Calculated properties

diamond cubic Si, tantalum at a substitutional site, charge 0, spin 1/2, about D2d symmetry, nucleus: Si with 4 Si at 2.36 Å, 8.04 Å from the atom with the most spin, mean of 8 alike
functional: r2SCAN on HSE06 geometries
∫(ρ↑ − ρ↓) dV over the atom's Voronoi cell: 0.001 electrons